First-principles data

| formula | case | theory | remark | result |
|---|---|---|---|---|
| midpoint geometry between the AbA-BcB and AbA-CaC stacking orders of R-type bilayer WSe$_{2}$ | under -2% biaxial strain, stacking listed bottom to top, anions in uppercase | HSE06-D3(BJ) on r2SCAN+rVV10 geometries | not checked against measurements; sensitive to the layer spacing, which this method didn't relax | E − E(AbA BcB) 28.65 meV per unit cell |
| bilayer of MoSSe (Se-Mo-S from the bottom) on MoSe2 midway between AbA BcB and AbA CaC stacking | site order bottom to top, uppercase = anion, coherently strained layers | optB86b-vdW | not checked against measurements; sensitive to the choice of valence shells | E − E(AbA BcB) 15.22 meV per unit cell; interlayer spacing d (between the facing atomic planes) 3.314 Å |
| bilayer of WSSe (S-W-Se from the bottom) on MoSSe (Se-Mo-S from the bottom) in AbA CaC stacking | site order bottom to top, uppercase = anion, coherently strained layers | r2SCAN+rVV10 | not checked against measurements | E − E(AbA BcB) -1.13 meV per unit cell; interlayer spacing d (between the facing atomic planes) 3.083 Å; electrostatic potential jump from the vacuum below to the vacuum above 75.3 mV; interlayer shear frequency ω$_{S}$ in the rigid-layer model 17.5 cm^-1; layer-breathing phonon frequency with the layers treated as rigid 29.8 cm^-1; areal density of electrons transferred from the bottom to the top layer -3.10 ×10¹² cm⁻² |
| parallel bilayer of H-MoTe2 midway between AbA BcB and AbA CaC stacking | under -1% biaxial strain, stacking listed bottom to top, anions in uppercase | r2SCAN+rVV10 | not checked against measurements | E − E(AbA BcB) 17.41 meV per unit cell; interlayer spacing d (between the facing atomic planes) 3.722 Å |
| parallel bilayer of MoSe2 with its upper layer shifted 5/12 of the cell's long diagonal from AbA AbA stacking | at -1% biaxial strain, sites lettered from the bottom, anions in capitals, AbA BcB is at 1/3 | r2SCAN+rVV10 | not checked against measurements | E − E(AbA BcB) 8.12 meV per unit cell; interlayer spacing d (between the facing atomic planes) 3.338 Å; electrostatic potential jump from the vacuum below to the vacuum above -28.9 mV |
| a bilayer of MoSSe (Se-Mo-S from the bottom) on WSe2 in AbA AbA stacking | sites lettered from the bottom, anions in capitals, strained to a common lattice | rev-vdW-DF2 | not checked against measurements; sensitive to the choice of valence shells | E − E(AbA BcB) 70.74 meV per unit cell; interlayer spacing d (between the facing atomic planes) 3.796 Å |
| midpoint geometry between the AbA-BcB and AbA-CaC stacking orders of R-type bilayer MoS$_{2}$ | under +4% biaxial strain, stacking listed bottom to top, anions in uppercase | r2SCAN+rVV10 | not checked against measurements | E − E(AbA BcB) 16.93 meV per unit cell; interlayer spacing d (between the facing atomic planes) 3.162 Å |
| midpoint geometry between the AbA-BcB and AbA-CaC stacking orders of R-type bilayer WS$_{2}$ | under -2% biaxial strain, stacking listed bottom to top, anions in uppercase | DFT-LDA | not checked against measurements | E − E(AbA BcB) 16.07 meV per unit cell; interlayer spacing d (between the facing atomic planes) 3.115 Å |
| bilayer of WSSe (S-W-Se from the bottom) on WSSe (Se-W-S from the bottom) in AbA AbA stacking | stacking listed bottom to top, anions in uppercase | DFT-LDA | not checked against measurements | E − E(AbA BcB) 70.51 meV per unit cell; interlayer spacing d (between the facing atomic planes) 3.652 Å |